Formula; System; Theory; Remark; Quadrupole coupling C_Q of ¹⁷O [MHz]
InGaZnO4 in the amorphous state; "O atom (bonded to 3 Ga; 3.84 Å from the defect) at an O vacancy holding one H (charge +1; as H on metal; the missing O was bonded to 3 In and 1 Ga; nearest metals In at 2.2 Å, Ga at 2.3 Å, In at 2.3 Å, In at 2.7 Å and Ga at 3.6 Å)"; HSE06 on r²SCAN geometries; "such values missed their lab check; a learned potential made the glass"; 6.49